formula; symmetry; method; electron effective mass m* [m0]
HgCd2SSe2; #36; DFT-r2SCAN; 0.07